Within HSE06+D3, β-As2Te3 (R-3m) is found to have a calculated minimum direct band gap of 0.28 eV and a theoretical density of 6.82 g cm⁻³. As measured, As2Te3 (monoclinic, C2/m) has a band gap of 1.0 eV (0 K) and a density of 6.25 g/cm³.
Within hybrid DFT (HSE06), GdCuO₂ (#166) is found to have a calculated minimum direct band gap of 4.01 eV, a theoretical density of 6.52 g cm⁻³ and a formation energy with respect to competing phases of -15 meV/atom.
Within HSE06+D3, BaCdZnAs₂ (#129) is found to have a calculated minimum direct band gap of 0.06 eV, a calculated E_g (with SOC) of 0.00 eV, a theoretical density of 6.62 g cm⁻³ and a formation energy with respect to competing phases of 45 meV/atom.
Within PBE0, HfO2 (Pc) is found to have a calculated minimum direct band gap of 6.78 eV and a theoretical density of 10.33 g cm⁻³. When HfO2 (phase not stated) is measured, the smallest direct gap is 5.9 eV and the density is 10.108 g/cm³ (X-ray diffraction).
CaLaZnNbN₄ (#82) was studied in hybrid DFT (HSE06), where its calculated minimum direct band gap equals 3.39 eV and its calculated E_g (with SOC) equals 3.18 eV.
Within hybrid DFT (HSE06), La₂O₂(O₂) (#2) is found to have a calculated minimum direct band gap of 5.33 eV.
Within HSEsol, ZnAl₃As₃Se (#31) is found to have a calculated minimum direct band gap of 2.35 eV, a calculated E_g (with SOC) of 2.24 eV, a theoretical density of 4.15 g cm⁻³ and a formation energy with respect to competing phases of 36 meV/atom.
Within hybrid DFT (HSE06), Zr2Ta2O9 (Cmmm) is found to have a calculated minimum direct band gap of 4.46 eV, a theoretical density of 6.30 g cm⁻³ and a formation energy with respect to competing phases of 10 meV/atom.